lanthanum carbide La2C3 (space group I-43d), r2SCAN structure
functional: GGA-PBEsol
areal ballistic conductance for transport normal to the (001) plane: 0.171 ×10¹⁵ S/m²
areal ballistic conductance for transport normal to the (110) plane: 0.173 ×10¹⁵ S/m²
areal ballistic conductance for transport normal to the (111) plane: 0.173 ×10¹⁵ S/m²

the gas-phase dissociative ionization e⁻ + Zr(MeCp)2Me(OMe) → Zr(MeCp)Me(OMe) + MeCp⁺ + 2 e⁻
functional: B2GP-PLYP-D3(BJ)//ωB97X-D3(BJ)
remark: not checked against measurements; a ground state's spin is unsure
minimum energy thermochemically required for the reaction at 0 K: 12.01 eV

clean (100) surface of TiN, C atom (bonded to 2 H and 2 C; one of 2 alike) of intact adsorbed BuSH, coverage 0.86 per nm²
functional: r2SCAN on r2SCAN+rVV10 geometries
ground-state Bader charge of C: 0.09 e
spread of initial-state C 1s binding-energy shifts over like sites (maximum minus minimum): 0.32 eV

gas-phase ion-pair formation e⁻ + GeMe2Cl2 → GeMeCl2⁻ + CH3⁺ + e⁻
functional: CCSD(T)//ωB97X-D3(BJ)
remark: not checked against measurements
minimum energy thermochemically required for the reaction at 0 K: 10.34 eV

cadmium adatom on freestanding polycrystalline-type graphene with a 21.8° tilt grain boundary of pentagon-heptagon (5-7) dislocations, where it lands, in a periodic sheet of 96 atoms
functional: r2SCAN+rVV10
work function on the adatom side of the sheet: 4.49 eV

first transition state in the aqueous oxidation of the Si-Sn bond of SiH3-SnH3 (a cluster model of SiGeSn) by H2O2, 3 further explicit waters, etchant at 1 mol/L, multistep oxidation; at this point: Si-O forms, Si-Sn breaks and H transfer
functional: B3LYP-D4/C-PCM
length of the Si–Sn bond to the leaving group: 3.168 Å
imaginary frequency (absolute value): 519 cm^-1
forming Si–O bond distance: 1.783 Å
∠(incoming group···central atom–leaving group): 175 °

bare Ru(0001) versus β-Si3N4(0001) with 6.0 OH and 6.0 NH per nm², initial uptake of bis(2,4-dimethylpentadienyl)ruthenium with no inhibitor, precursor at 10 Pa
functional: transition-state theory on optB88-vdW//r2SCAN+rVV10 (no better than guessing on published processes)
remark: r2SCAN+rVV10 missed its lab check on sticking probabilities; first steps on ideal surfaces, not a film's selectivity; the slab has a lower form; this approach missed its lab check on selectivity; uptake on Ru(0001) may be too high; uptake on hydroxylated Si3N4 may be too low
log₁₀(r(Ru(0001))/r(hydroxylated Si3N4)), T = 150 °C: 6.7
log₁₀(r(Ru(0001))/r(hydroxylated Si3N4)), T = 250 °C: 5.2
log₁₀(r(Ru(0001))/r(hydroxylated Si3N4)), T = 350 °C: 4.9

the aqueous oxidation of the Si-Si bond of Si(SiH3)3-SiH3 (a cluster model of silicon) by HO2⁻, 3 further explicit waters, etchant at 1 mol/L, multistep oxidation
functional: r2SCAN-D4/SMD//B3LYP-D4
remark: this method missed its lab check; a structure keeps a stray imaginary mode
relative Gibbs energy of the pre-reactive complex (25 °C, separated reactants as zero): 23.9 kJ/mol

a-InGaZnO4 cooled at a rate of 3 × 10¹² K/s, O atom (bonded to 1 In and 2 Ga; 2.91 Å from the defect) at interstitial H (charge -1; as H on metal; nearest metals Zn at 1.6 Å, Zn at 1.8 Å, Ga at 2.8 Å, Ga at 3.0 Å and In at 3.1 Å)
functional: r²SCAN
remark: not checked against measurements; a learned potential made the glass; usually not the lowest form at this charge; without the cell's charged background, about 0.2 eV higher per unit of positive charge; with the core hole its sign may differ
initial-state O 1s core-level binding energy shift relative to the O average in the defect-free film: 0.17 eV
change in the atom's initial-state O 1s binding energy on introducing the defect: -0.09 eV

amorphous In-Ga-Zn oxide (In:Ga:Zn = 3:1:2), In atom (neighbours O at 2.10, 2.10, 2.10, 2.13 and 2.24 Å; nearest metal Zn at 3.10 Å; 4.71 Å from the defect) at an O vacancy (charge +1; the missing O was bonded to 2 In and 1 Ga; nearest metals Ga at 1.7 Å, In at 2.1 Å, In at 2.4 Å, Ga at 3.4 Å and Zn at 3.5 Å)
functional: r²SCAN
remark: a learned potential made the glass; this form is never the stable one in HSE06
s-like net spin within the atom's PAW radius: 0.004 electrons
p-projected spin density integrated over the atomic PAW sphere: 0.004 electrons
d contribution to the atomic spin moment inside the PAW sphere: 0.001 electrons

Na2Li5Sn4 intermetallic (space group R-3m), r2SCAN structure
functional: r2SCAN + Boltzmann transport with a constant mean free path
remark: this method missed its lab check; so anisotropic that a polycrystal's value can lie far from the mean; numerically unsure, as it hardly conducts in one direction
effective carrier density derived from the magnitude of the averaged Hall coefficient at 295 K: 2.76 ×10²² cm⁻³

bare amorphous HfO2, (dimethylamino)trimethylsilane adsorbed, 1.19 nm² cell
functional: transition-state theory on ωB97M-V//r2SCAN+rVV10
remark: not checked against measurements; one patch of a glass that a learned potential made
molecular desorption activation energy from the local Arrhenius slope at 250 °C: 1.77 eV
log10 of the rate constant for non-dissociative desorption in s⁻¹ at 150 °C: -2.1
log10 of the rate constant for non-dissociative desorption in s⁻¹ at 250 °C: 2.0
log10 of the rate constant for non-dissociative desorption in s⁻¹ at 350 °C: 4.7
log10 of the rate constant for non-dissociative desorption in s⁻¹ at 450 °C: 6.7

reactant-side complex (gas-phase insertion, CuCl + SiH2 → Cu(SiH2Cl)), singlet
functional: ωB97X-D3(BJ)
entropy relative to the separated reactants at 298 K and 1 bar: -137.6 J/(mol K)
net Hirshfeld charge on the first reactant moiety: -0.19 e

cubic BAs, F(As) center, in the growth that favours it most, with chemical potentials relative to the elements of -3.92 eV for F and 0 eV for As
functional: r2SCAN with HSE06 band edges
remark: the defect may not keep this charge in a larger cell; not checked against measurements
ΔEf(q = -2) with the Fermi energy at the VBM: 9.17 eV

gas-phase abstraction Ru(PhEt)(chd) + CH3 → Ru(cyclo[CH2CHCHCHCHCH])(PhEt) + CH4, PhEt: ethylbenzene, chd: 1,3-cyclohexadiene
functional: ωB97X-D3(BJ)
change in entropy from reactants to products at 298 K and 1 bar: 3.6 J/(mol K)
ΔZPE of reaction: 2.9 kJ/mol

gaseous Ir(C5Me5)(cod), name: (1,5-cyclooctadiene)(pentamethylcyclopentadienyl)iridium
functional: binary-encounter-Bethe (BEB) theory on Hartree-Fock orbitals with an ωB97M-V threshold
remark: not checked against measurements; Hartree-Fock's electronic state may differ from DFT's
total EI cross section (8 eV): 0.429 Å²
total EI cross section (10 eV): 1.47 Å²
total EI cross section (12 eV): 3.54 Å²
total EI cross section (15 eV): 7.93 Å²
total EI cross section (20 eV): 18.3 Å²
total EI cross section (30 eV): 33.7 Å²

clean Si0.5Ge0.5(100)-p(2×2) with buckled dimers and adsorbed BCl3, coverage 0.82 per nm², reacted: split into BCl2 (on Ge) and Cl (on Si), 1 B-Cl bond opened
functional: RPBE-D3//r2SCAN+rVV10
remark: the same calculation in r2SCAN+rVV10 missed its lab check; one random arrangement of the alloy; other products may be lower
reactive adsorption energy relative to the gas-phase molecule (negative = exothermic): -1.59 eV

non-crystalline SiO2 carrying 4.1 OH per nm² of surface, Si atom (in ClH2OSi; bonded to H, O and Cl, and to O of the surface) of the adsorbed product of the step O-SiHCl2* + H2O → O-SiHCl(OH)* + HCl (earlier: SiHCl3 binds at O-H and loses Cl as HCl), coverage 0.69 per nm²
functional: PBEsol ΔSCF on r2SCAN+rVV10 geometries
remark: its lab check passed, but had no case like this; one small patch, and a learned potential made the glass; the surface is metastable, as it has a lower form; the product may have lower forms
binding energy Eb of the silicon 2p3/2 level with respect to the vacuum level of the surface without adsorbates (calibrated to one measured line): 108.35 eV
ΔEB(Si 2p3/2) relative to the substrate line: -0.24 eV

O(2×1)/Mo(110) with threefold-hollow adsorption at θ_O = 0.5, N atom (in C9H17N2Zr; bonded to 2 C and Zr) of reacted ZrCp(NMe2)3 (split into C9H17N2Zr (on Mo and O) and C2H6N (on Mo)), coverage 0.89 per nm²
functional: r2SCAN on r2SCAN+rVV10 geometries
remark: other products may be lower
ground-state Bader charge of N: -1.24 e
net Bader charge of the core-ionized nitrogen atom, core-hole charge included: -1.19 e
adsorbate Bader electron gain in the core-hole state (overstates charge transfer): 0.61

gas-phase reaction Ti(tBu)(NMe2)3 → TiH(NMe2)3 + Me2C=CH2
functional: transition-state theory on r2SCAN-D4//PBE0-D3(BJ)
remark: not checked against measurements
log10 of the high-pressure-limit rate constant in s⁻¹ at 200 °C: -3.1
log10 of the high-pressure-limit rate constant in s⁻¹ at 300 °C: -0.2
log10 of the high-pressure-limit rate constant in s⁻¹ at 400 °C: 1.8

CH3NH2 adsorbed on Si-terminated MnP-type RhSi(011) (axes b < a < c)
functional: optB88-vdW//rev-vdW-DF2
remark: the same calculation in rev-vdW-DF2 missed its lab check
E_ads (negative if bound): -1.45 eV
E_form (ref. CH4(g), NH3(g), H2(g)): -0.42 eV

aqueous reaction H8F2O5Si5 (SMILES F[Si]1(F)O[SiH2]O[SiH2]O[SiH2]O[SiH2]O1) + H2O → SiF2(OH)(OSiH2OSiH2OSiH2OSiH2OH), undissociated molecules at 1 mol/L in pure water, no explicit solvent
functional: ωB97M-V/SMD//B3LYP-D4
remark: checked against only a few measurements
ΔrG(25 °C): 22.4 kJ/mol
electronic energy change of the reaction: -9.8 kJ/mol

Ru(0001) slab with H adatoms in threefold fcc sites at full monolayer coverage, N atom (in C8H25MoN4; bonded to 2 C and Mo; N-C 1.45 Å, N-Mo 2.02 Å) of reacted Mo(NMe2)4 (turned into C8H25MoN4 (with H from the slab, on Ru)), coverage 0.99 per nm²
functional: r2SCAN on r2SCAN+rVV10 geometries
remark: other products may be lower
ground-state Bader charge of N: -1.19 e
net Bader charge of the core-ionized nitrogen atom, core-hole charge included: -1.16 e
adsorbate Bader electron gain in the core-hole state (overstates charge transfer): 0.75

adsorbed SiH on the (211) surface of iridium, 1.09 nm² cell
functional: RPBE//rev-vdW-DF2
remark: at best metastable in rev-vdW-DF2
E_form per adsorbate (mean, 14.6 nm⁻², reference states SiH4(g), H2(g)): -0.90 eV

surface reaction RhCl3(ads) + AlI2(ads) → AlClI2(ads) + RhCl2(ads) on Al/Rh-terminated RhAl(110)
functional: harmonic transition-state theory on r2SCAN+rVV10//rev-vdW-DF2
remark: the same calculation in rev-vdW-DF2 missed its lab check on barriers; a pose with a barely broken bond is lower; close to its periodic image, so may depend on the cell's size
log10 of the forward rate constant in site⁻¹ s⁻¹ at 200 °C and unit coverages: 7.5
log10 of the forward rate constant in site⁻¹ s⁻¹ at 300 °C and unit coverages: 8.3
log10 of the forward rate constant in site⁻¹ s⁻¹ at 400 °C and unit coverages: 9.0
base-10 logarithm of the per-site reverse rate constant in s⁻¹ at 300 °C and unit coverages: 1.0

iridium silicide IrSi (space group Pnma), O interstitial migration, in the fastest direction, along [010], under 1 bar each of H2O and H2, as if the solution stayed dilute and no compound formed
functional: RPBE + harmonic transition-state theory on rescaled r2SCAN geometries and vibrations
remark: not checked against measurements; one hop wasn't confirmed by a DFT saddle, so a barrier may be higher
common logarithm of the permeability coefficient in atoms per metre per second at 100 °C: -20.3
common logarithm of the permeability coefficient in atoms per metre per second at 400 °C: -2.4
common logarithm of the permeability coefficient in atoms per metre per second at 800 °C: 6.0

monoclinic (P21/c) HfO2 with Ba on 3.12% of the cation sites and compensating vacancies on 1.56% of the O sites, clamped to the polar phase's (111) plane at -2% biaxial strain, in its own lowest orientation, one quasi-random Hf31BaO63 cell
functional: HSE06 on r2SCAN+rVV10 geometries
remark: not checked against measurements; the monoclinic phase is strongly distorted
theoretical energy band gap (counting any defect levels): 5.81 eV

H atom transfer from adsorbed CH2C(CH2)NH2 to the Al-terminated θ-CuAl2(001) surface, leaving CH2C(CH2)NH*
functional: harmonic transition-state theory on RPBE//rev-vdW-DF2
log10 of the forward rate coefficient in s⁻¹ at 200 °C: 1.4
log10 of the forward rate coefficient in s⁻¹ at 300 °C: 3.3
log10 of the forward rate coefficient in s⁻¹ at 400 °C: 4.6

RuAl intermetallic (space group Pm-3m), freestanding nanowire (growth direction [110], diameter 0.49 nm), 6 atoms per repeat, as Al3Ru3
functional: RPBE on rescaled r2SCAN geometries
remark: partly reconstructed from the ideal cut; functionals differ widely on its moments; its moments gain little, and may vanish with more k-points; another spin state competes
largest atomic moment, m_max: 0.12 Bohr magnetons
lowest signed atom-resolved magnetic moment (positive along the largest moment): 0.00 Bohr magnetons
signed sum of atomic magnetic moments in the 6-atom cell: 0.20 Bohr magnetons

F atom loss from gaseous PtF4 to form PtF3
functional: B2GP-PLYP-D3(BJ)//ωB97X-D3(BJ)
remark: not checked against measurements
bond strength (BDE, 0 K): 2.98 eV

gas-phase ion-pair formation e⁻ + Me-amd → CH3NCCH3⁻ + NMe⁺ (rearranged) + e⁻, parent molecule: the neutral radical of the N,N'-dimethylacetamidinato ligand
functional: CCSD(T)//ωB97X-D3(BJ)
remark: not checked against measurements
minimum energy thermochemically required for the reaction at 0 K: 10.38 eV

electron-impact ion-pair formation from gas-phase SiClBr giving SiBr⁺ and Cl⁻
functional: ωB97M-V//ωB97X-D3(BJ)
remark: not checked against measurements
minimum energy thermochemically required for the reaction at 0 K: 8.00 eV